Computed values

With DFT-LDA, we obtain for PbSn5Te6(010) surface [C2/m] (d_slab = 13.4 Å) (remark: doubtful: it includes the strain energy of another functional's geometry) an E_surf of 0.43 J/m². Calculations on ordered In0.4Ga0.6As0.6Sb0.4(100) surface [Imm2] (d_slab = 6.3 Å) with DFT (r2SCAN) yield an EA of 4.48 eV. Calculations on LuPb2(100) surface [I4/mmm] (d_slab = 9.6 Å) with r2SCAN+SOC yield a N(E) within ~0.2 eV of EF of 0.849 states/eV per atom. Calculations on FePd2Ni5(100) surface [I4/mmm] (d_slab = 7.3 Å) with HSE12s (remark: doubtful: it includes the strain energy of another functional's geometry) yield an E_surf of 0.76 J/m². With hybrid DFT (HSE06), we obtain for MgOsO4 [Cmmm] a computed lowest direct band-gap energy E_dir of 1.725 eV and a hole effective mass (harmonic mean over directions) of 1.367 m0. With hybrid DFT (HSE06), we obtain for Rb3K3Pd3SiC5 [P31m] (dopant pair: middle) a computed width of the largest electronic gap close to EF of 1.216 eV and a computed E_gap (HOMO-LUMO) of 1.216 eV. Calculations on Mn6Ge2P(10-10) surface [P-62m] (d_slab = 10.9 Å) with hybrid DFT (HSE06) yield a net spin moment of 2.35 μB per atom. With DFT-LDA, we obtain for Pd4Cu3As [I4/mmm] a N(E) within ~0.4 eV of EF of 0.412 states/eV per atom. With HSE03, we obtain for Zr9Mo3PdRh5 [P-31m] (near configuration) (remark: doubtful: it includes the strain energy of another functional's geometry) an E_int of the pair (< 0 for attraction) of -0.009 eV. Calculations on the (100) surface of Pb2SnS3 [Immm] (8.3 Å film) with hybrid DFT (HSE06) yield an EA of 3.13 eV. Calculations on the (101) surface of RuCuAl4 [P4/nbm] (11.7 Å film) with rev-vdW-DF2 yield a N(E) within ~0.2 eV of EF of 0.444 states/eV per atom. With DFT (PBEsol), we obtain for LaRu2AlO6(010) surface [Pmn21] (d_slab = 11.1 Å) an E_surf of 1.13 J/m². Calculations on the (10-10) surface of TaMoFe4 [P-3m1] (8.1 Å film) with DFT (PBEsol) yield a N(E) within ~0.2 eV of EF of 1.389 states/eV per atom, a spin polarization ratio near the Fermi energy of -9.37 % and a maximum atom-resolved spin moment of 2.225 μB. With hybrid DFT (HSE06), we obtain for Ni_In in delafossite copper indium oxide [R-3m] (site fraction 1/7) a computed width of the largest electronic gap close to EF of 1.183 eV, a computed E_gap (HOMO-LUMO) of 0.000 eV, a total magnetization of the cell of 1 μB and a maximum atom-resolved spin moment of 1.712 μB. Calculations on SrZn2As2 [I4/mmm] with PET-OMAD-S (machine-learned potential) yield an E_f of -0.61 eV/atom. Calculations on Fe_Ni in LaRh2NiB [P2/m] (site fraction 1/6) with SOGGA (remark: doubtful: it includes the strain energy of another functional's geometry) yield a substitution energy of 0.90 eV.